Computed values

- InNb3 (110) [#123], 7.2 Å thick film: DFT-PBEsol electron work function 4.7 eV
- Zn6Cu6Mg (10-11) [#191], 3.8 Å thick film: DFT-PBEsol electron work function 4.2 eV
- Nb3VTe8, sheet: DFT-r2SCAN (remark: not the ground state; doubtful) electron work function 4.8 eV
- NiPt2Ru3 (11-20) [#156], 5.4 Å thick film: DFT-HSE06 electron work function 4.8 eV
- HfZr2MoC4 [R3m], (11-20) surface, 8.1 Å film: DFT-HSE06 electron work function 3.4 eV
- Ti4RhAg [P4/mmm], (110) surface, 8.5 Å film: HISS electron work function 4.1 eV
- PtRuP (110) [#216], 3.9 Å thick film: DFT-PBEsol electron work function 5.1 eV
- AgRuO4 (010) [#2], 4.8 Å thick film: DFT-r2SCAN electron work function 5.6 eV
- Ni2RuW (100) [#119], 7.4 Å thick film: DFT (LDA) electron work function 4.6 eV
- Ga4MgSr, (10-10) film, ≈12-Å-thick layer with the outermost Ga substituted by Pb, indices in the ordered crystal's lattice basis: DFT-PBEsol electron work function 4.0 eV
- Au2ScSi (110) [#63], 11.1 Å thick film: DFT-HSE06 electron work function 4.8 eV
- VTi4N4 (001) [#87], 8.4 Å thick film: TM electron work function 3.2 eV
- Co6BSn2 (111) [#225], 4.3 Å thick film: r2SCAN+rVV10 electron work function 4.6 eV
- CuAu2 (010) [#62], 8.0 Å thick film: WC electron work function 4.8 eV
- β-FeB [Pnma], (001) surface, 7.9 Å film: DFT-r2SCAN (remark: doubtful) electron work function 4.6 eV; vs experimental value: FeB (Pnma): work function = 3.6 eV
- Ta4NiP [P4/mcc], (101) surface, 5.7 Å film: DFT-PBEsol electron work function 4.2 eV
- BiGa4In (11-20) [#191], 11.8 Å thick film: PBEsol+D3 electron work function 4.2 eV
- Co3Fe4, (001) film, film thickness ~10 Å, {100}-oriented with respect to the parent cubic axes, Mn in place of the outermost Fe: DFT-PBEsol electron work function 3.8 eV
- Zn2RuY (100) [#139], 4.0 Å thick film: DFT-HSE06 electron work function 2.6 eV
- Ni4IrSc5 (101) [#123], 9.2 Å thick film: r2SCAN+rVV10 electron work function 3.7 eV
- AlPd2Sc4 (0001) [#166], 7.3 Å thick film: r2SCAN+rVV10 electron work function 2.8 eV
- LaCa5N4 (100) [#12], 7.6 Å thick film: r2SCAN+SOC electron work function 3.2 eV
- Mg3Ge2 (100) [#96], 10.6 Å thick film: DFT-PBEsol electron work function 3.8 eV
- GaCoRuZr (110) [#216], 10.8 Å thick film: DFT-r2SCAN electron work function 4.1 eV
- CoGe2 (100) [#12], 10.8 Å thick film: DFT-r2SCAN electron work function 4.7 eV
- Pt2KRbO4 (010) [#38], 11.8 Å thick film: DFT (LDA) (remark: doubtful) electron work function 3.8 eV
- Nb8Ta (100) [#139], 9.8 Å thick film: r2SCAN+SOC electron work function 3.6 eV
- Ni8PtV2 (001) [#12], 10.8 Å thick film: WC electron work function 4.1 eV
- NiRh4 (101) [#87], 9.4 Å thick film: rev-vdW-DF2 electron work function 4.9 eV
- Ag4Ti (100) [#87], 16.1 Å thick film: rev-vdW-DF2 electron work function 4.6 eV
- Cu2ScMg (10-10) [#194], 3.8 Å thick film: DFT-r2SCAN electron work function 3.4 eV
- Ir4TiSc3 (110) [#123], 4.4 Å thick film: r2SCAN+SOC electron work function 4.0 eV